1. ordered Tl2Te0.5Se2.5 (I4/m): r2SCAN+rVV10 colour CIELAB (L*) 85, colour CIELAB (a*) 0.00, colour CIELAB (b*) 7, colour CIELAB (C*) 7
2. YbAu (Pnma): r²SCAN plasma frequency 3.21 eV, rms Fermi velocity 3.56 ×10⁵ m/s, resistivity times mean free path 17.9 ×10⁻¹⁶ Ω m², lowest plasma frequency 2.76 eV, highest plasma frequency 3.60 eV, resistivity times mean free path along best axis 14.2 ×10⁻¹⁶ Ω m²
3. Y3AlO6 (Cmc2_1): HSE06 computed least direct gap 6.21 eV, computed band gap with spin-orbit coupling 6.07 eV
4. Mg(VO)2(PO4)2 (P21/c): HSE06 computed least direct gap 3.44 eV
5. HfCoNiSn (F-43m): r²SCAN energy of formation -0.38 eV per atom
6. LiCrV2O7 (C2): r2SCAN+U magnetisation 0.27 T
7. CuMg14MnO16 (P4/mmm): HSE06 computed band gap 0.00 eV
8. Ti2Nb4Ge3C3 (C2/c): r²SCAN states at the Fermi level per eV per atom of its element (Ti 3d) 0.86, states at the Fermi level per eV per atom of its element (Nb 4d) 0.72, states at the Fermi level per eV per atom of its element (Ge 4s) 0.025, states at the Fermi level per eV per atom of its element (Ge 4p) 0.27, states at the Fermi level per eV per atom of its element (C 2p) 0.071
9. CaLuCuSe2S (Cmcm): r²SCAN field gradient Vzz (Ca) -1.18 ×10²¹ V/m², field gradient's asymmetry (Ca) 0.92, quadrupole coupling size (Ca) 1.16 MHz, highest NQR line (Ca) 0.227 MHz, field gradient Vzz (Lu) 1.94 ×10²¹ V/m², field gradient's asymmetry (Lu) 0.03
10. PdAuO2 (C2/m): r²SCAN interband ε2 (3 eV) 7.9, interband ε2 (5 eV) 5.5
11. Ca2Cu4AgGe3 (P-4m2): r²SCAN states at the Fermi level 0.36 per eV per atom
12. MoMn4Zn (F-43m): r²SCAN field gradient Vzz (Mo) -2.30 ×10²¹ V/m², field gradient's asymmetry (Mo) 0.00, quadrupole coupling size (Mo) 1.22 MHz, highest NQR line (Mo) 0.367 MHz, field gradient Vzz (Mn) -3.60 ×10²¹ V/m², field gradient's asymmetry (Mn) 0.74